First-principles data

wurtzite GaN (P63mc, #186), nearest-neighbor V(N)–V(Ga) pair, charge +2, spin 1, about Cs symmetry, nucleus: Ga with 4 N at 1.93 to 1.95 Å, 1.93 Å from the atom with the most spin, mean of 2 alike
functional: HSE06
remark: the isotropic part lacks core polarization
⁶⁹Ga A-tensor eigenvalue of least magnitude: -48.7 MHz
⁶⁹Ga principal hyperfine coupling constant (second largest in magnitude): -49.7 MHz
⁶⁹Ga principal hyperfine coupling constant (largest in magnitude): -50.0 MHz